Task: estimate the SevenNet-l3i5 (machine-learned potential) result for CeTaSbO (P4/nmm).
Answer: softest optical mode frequency at q = 0 (negative if unstable) 57.31 cm-1

Task: estimate the HSE06 result for Pt7Ga intermetallic (#225) (on the lattice of Rh7Ga) (remark: doubtful).
Answer: electronic density of states near the Fermi level (within about 0.2 eV) 0.819 states/eV per atom

Q: What does PBEsol give for Zr4CN (#65)?
A: The electronic density of states near the Fermi level (within about 0.2 eV) is 0.628 states/eV per atom.

Task: estimate the HSE06 result for KAlO2 (Pna21).
Answer: E_form -2.6 eV atom⁻¹
Experiment gives KAlO2 (Pbca) a formation enthalpy of -1141 kJ/mol (298 K).

Q: What does B1WC give for indium(I) fluoride (#139)?
A: The calculated smallest valence-to-conduction band gap at the same k-point is 2.645 eV.

Q: What does r2SCAN give for GaAl3As2Sb2 (#8)?
A: The volume per atom is 26 A^3/atom.

Task: estimate the MS-B86bl result for lanthanum tin lead oxide (La6SnPbO4) (#65).
Answer: electronic density of states near the Fermi level (within about 0.4 eV) 0.416 states/eV per atom

Q: What does r2SCAN+rVV10+SOC give for Si5Ge3Sn2 (R3m) (at 2 GPa)?
A: The volume per atom is 23 A^3/atom.

Task: estimate the PET-OMAD-S (machine-learned potential) result for copper indium disulfide (#160).
Answer: VRH shear modulus G 21.08 GPa, modulus of elasticity (Hill average) 57.20 GPa, total-energy difference E − E_I-42d 58.88 meV per atom, νH 0.357, longitudinal sound velocity vl (polycrystalline) 4.411 km/s and vt (polycrystal) 2.081 km/s

Task: estimate the PBEsol result for Au3Pd2In (P-6m2) (remark: without LO-TO splitting).
Answer: maximum zone-center phonon frequency (no LO-TO splitting) 215 cm-1

Q: What does r2SCAN give for InGaAs2 (P3m1)?
A: The volume per atom is 26 A^3/atom.

Task: estimate the vdW-DF3-opt2 result for yttrium scandium gold silicide (Y3Sc3AuSi2) (#189).
Answer: E_form -0.6 eV atom⁻¹

Q: What does SevenNet-l3i5 (machine-learned potential) give for MgAs2O6 (P-31m) (-2.4% uniaxial strain along [11-20], other dimensions held)?
A: The softest optical mode frequency at q = 0 (negative if unstable) is 170.6 cm-1.

Task: estimate the MACE-MPA-0 (machine-learned potential) result for Cs3Li3Bi2 (R-3m).
Answer: softest optical mode frequency at q = 0 (negative if unstable) 29.20 cm-1

Q: What does PBEsol+DMFT give for titanium iridium bismuth antimonide (Ti2Ir2BiSb) (#115) (on the lattice of Hf2Ir2BiSb)?
A: The largest paramagnetic-state d-shell local moment at long times is 0.040 μB and the highest instantaneous on-site magnetic moment of the d electrons is 1.581 μB.

Task: estimate the PBEsol result for SrZnPt2Sn intermetallic (#119).
Answer: ρ0λ within the basal plane 10.61 10⁻¹⁶ Ω m², ρλ figure of merit for c-axis transport 16.47 10⁻¹⁶ Ω m², νH 0.392, longitudinal sound velocity vl (polycrystalline) 3.538 km/s, vt (polycrystal) 1.490 km/s and Debye temperature ΘD from the average sound velocity 181.7 K

Task: estimate the SG4 result for 33R-carborundum (#160) (-1.5% biaxial strain in the (0001) plane).
Answer: energy relative to the unstrained structure 9.095 meV per atom and average in-plane stress (tensile positive) -9.654 GPa

Task: estimate the r2SCAN result for NaAlPH (#186) (at 5 GPa).
Answer: static relative permittivity 8

Q: What does r2SCAN give for ordered Mo0.5W1.5N (#25)?
A: The E_form is -0.2 eV atom⁻¹.

Task: estimate the r2SCAN+rVV10 result for W3S2Se4 (#156).
Answer: volume per atom 20 A^3/atom

Q: What does PBEsol give for Pd7Ir intermetallic (#225)?
A: The calculated band-gap energy is 0.0 eV.

Q: What does r2SCAN give for Ta2AlC MAX phase (+1.2% biaxial strain in the (10-10) plane)?
A: The electronic density of states near the Fermi level (within about 0.2 eV) is 0.317 states/eV per atom, the energy relative to the unstrained structure is 4.834 meV per atom and the average in-plane stress (tensile positive) is 4.382 GPa.

Q: What does HSE06 give for In3AlP3Sb (#160) (+3.38% shear strain between [0001] and [11-20])?
A: The calculated band-gap energy is 0.2 eV.

Q: What does HSE03 give for MgAgGaTe3 (Cm)?
A: The calculated smallest valence-to-conduction band gap at the same k-point is 0.880 eV, the VRH shear modulus G is 15.07 GPa, the modulus of elasticity (Hill average) is 40.20 GPa, the νH is 0.333, the longitudinal sound velocity vl (polycrystalline) is 3.456 km/s and the vt (polycrystal) is 1.728 km/s.

Q: What does PET-OMat-S (machine-learned potential) give for AgSbS (#31) (on the lattice of CuSbS)?
A: The softest optical mode frequency at q = 0 (negative if unstable) is 12.39 cm-1.

Q: What does PET-OMAD-S (machine-learned potential) give for BaPdCdGa (R3m)?
A: The softest optical mode frequency at q = 0 (negative if unstable) is 61.67 cm-1.

Task: estimate the r2SCAN result for ordered Pd3Te1.5Se0.5 (#146).
Answer: mass per unit volume 8.761 g/cm^3, average nearest-neighbor distance 2.611 Å, lattice constant a 6.722 Å, c lattice constant 15.99 Å, average distance from Te to its 6 nearest neighbors 2.674 Å and average distance from Se to its 6 nearest neighbors 2.591 Å

Q: What does r2SCAN give for Na2MgI4 (I4/mmm)?
A: The E_form is -1.3 eV atom⁻¹.

Task: estimate the r2SCAN+D3(BJ)-ATM+SOC result for HfZrV2Sn2 (Cmcm).
Answer: E_form -0.3 eV atom⁻¹

Task: estimate the MACE-MPA-0 (machine-learned potential) result for Mg4Sb2O (#139).
Answer: VRH shear modulus G 31.77 GPa, modulus of elasticity (Hill average) 80.60 GPa, elastic modulus C11 98.74 GPa, elastic modulus C12 30.47 GPa, elastic modulus C13 38.88 GPa and elastic modulus C33 110.6 GPa

Q: What does PBEsol give for Ga2SiS (#122) (remark: doubtful)?
A: The electron effective mass is 0.10 m_e.

Q: What does mBEEF give for HfRuNiAl (F-43m)?
A: The volume per atom is 14 A^3/atom.